{"compound": "clean Mo(110)", "system": "reaction SiMe3(OMe) → C4H11OSi* + H* (by C-H scission; SiMe3(OMe) = methoxytrimethylsilane), 1.12 nm² surface unit cell", "method": "RPBE//r²SCAN+rVV10", "remark": "r2SCAN+rVV10 missed its lab check on barriers", "ΔE‡ (from the adsorbed state) [eV]": 0.46, "transition-state energy referenced to the reactants at infinite separation [eV]": 0.87}
{"compound": "substrate-free HfO2 film 8 cation layers thick, cut parallel to the (-101) plane of the monoclinic P21/c crystal", "system": "surface cell: 2 × 1, adsorbates: none", "method": "r²SCAN+rVV10", "remark": "not checked against measurements", "surface stress f along the 10.37 Å cell axis (f > 0 for tension) [N/m]": -2.22, "transverse surface stress (90° to the 10.37 Å cell axis, tensile > 0) [N/m]": 5.44, "surface shear stress magnitude along the 10.37 Å cell vector [N/m]": 0.01}